First-principles data

r2SCAN meta-GGA predicts that PtPd4Ag3Au (Imm2, #44) (+1.12% shear strain between [001] and [100]) has an avg. NN distance r_NN of 2.789 angstrom, a shortest Ag–X distance (X in the first shell) of 2.792 angstrom and a distance from silver to the furthest atom in its first coordination sphere of 2.907 angstrom.

PET-OMat-S (machine-learned potential) predicts that IrNi4Ag3 (P3m1) has a Hill shear modulus of 46.58 GPa, a VRH Young's modulus of 126.8 GPa, an elastic modulus C11 of 249.2 GPa, an elastic modulus C12 of 136.1 GPa, an elastic modulus C13 of 95.92 GPa and an elastic modulus C33 of 223.8 GPa.

HSE06+D3 predicts that C10H6Se2 (P-1, #2) (at 0.5 GPa) has a calculated E_gap of 3.0 eV.

DFT-LDA predicts that RbCuFeTe2 (I-4m2) (remark: not the ground state) has an electronic DOS in a window of about ±0.2 eV centered on the Fermi energy of 0.833 states/eV per atom, a spin polarization near the Fermi level of -65.05 % and a maximum atom-resolved spin moment of 3.062 Bohr magnetons.

HSE06 hybrid DFT predicts that Si2Te3 (P-31m, #162) (+2.25% shear strain between [1-100] and [11-20]) has a calculated E_gap of 0.0 eV. In the lab, unstrained Si2Te3 (hexagonal, P-31c) shows a band gap of 1.89 eV.

HSE06 hybrid DFT gives C6H14N8NiO2 (P21/c) (at 8 GPa) a calculated minimum vertical band gap of 2.777 eV.

r²SCANh predicts that LiBGeS4 (C2, #5) (remark: doubtful: it includes the strain energy of another functional's geometry) has an energy difference ΔE with respect to the I-4 arrangement having 100% dissimilar-atom pairs of 153.1 meV/atom.

CHGNet 0.3.0 (machine-learned potential) gives AsIn2AlO6 (R3) (remark: without LO-TO splitting) a highest phonon wavenumber at q = 0 (without LO–TO splitting) of 668 cm^-1.

HISS predicts that MgCdCl2 (C2/m) has a calculated E_gap of 0.3 eV.

SevenNet-l3i5 (machine-learned potential) predicts that PdCo4 (C2/m) has an enthalpy of formation of 0.0 eV per atom.

r2SCAN meta-GGA predicts that SmAg2Zn (R-3m) has an enthalpy of formation of -0.2 eV per atom.

DFT (PBEsol) predicts that CsAl5S8 (C2/m) has an average volume per atom of 19 Å³/atom.

HISS gives Co2PtCu (P4mm, #99) (on the lattice of Co2NiCu) a net magnetic moment μ of 1.0 Bohr magnetons per atom.

MGGAC gives Cd4GeSiO8 (P2/m) (+2.4% biaxial strain in the (010) plane, other dimensions held) an effective mass of electrons of 0.20 m0.

SevenNet-0 (machine-learned potential) predicts that Co2NiCu3Sn2 (Pm, #6) (+0.5% uniaxial strain along [001]) has a ΔE vs. the undeformed cell of 0.102 meV/atom and a uniaxial stress (tension positive) of 0.476 GPa.

SevenNet-l3i5 (machine-learned potential) gives ZrNb2WC4 (C2/m, #12) a Hill shear modulus of 134.5 GPa, a VRH Young's modulus of 345.1 GPa, a Poisson's ratio (Voigt–Reuss–Hill average) of 0.283, a longitudinal sound velocity v_l (polycrystalline) of 7.002 km/s, a polycrystalline transverse sound velocity of 3.851 km/s and an elastic Debye temperature θ_D of 563.7 K.

DFT-LDA gives NiAlCl6 (C2/m, #12) (+4.5% biaxial strain in the (100) plane, other dimensions held) a net magnetic moment μ of 0.1 Bohr magnetons per atom.

rev-vdW-DF2 predicts that HgCl2 (Fm-3m) has an enthalpy of formation of -0.5 eV per atom. In the lab, HgCl2 (orthorhombic, Pnma) shows a formation enthalpy of -224.3 kJ/mol.

DFT (PBEsol) gives ThSnTe3 (P2_1/m, #11) a calculated E_gap of 0.5 eV.

PET-OMat-S (machine-learned potential) predicts that Sc3CoAg2 (P4/mmm) has a Hill shear modulus of 32.91 GPa, a VRH Young's modulus of 87.78 GPa, an elastic modulus C11 of 126.1 GPa, an elastic modulus C12 of 61.73 GPa, an elastic modulus C13 of 76.91 GPa and an elastic modulus C33 of 108.6 GPa.

PET-OMat-S (machine-learned potential) predicts that ordered PbS0.5Te0.5 (P2/m, #10) has an average volume per atom of 32 Å³/atom.

DFT (PBEsol) predicts that NbSn3S7Se (R3m) has an enthalpy of formation of -0.5 eV per atom.

PET-OMAD-S (machine-learned potential) predicts that NbZr2Ru4Ge2Si2 (Immm, #71) (remark: without LO-TO splitting) has a highest phonon wavenumber at q = 0 (without LO–TO splitting) of 439 cm^-1.

rVV10 predicts that C2H3AuClN (P2_1/m, #11) (at 0.5 GPa) has an average volume per atom of 13 Å³/atom.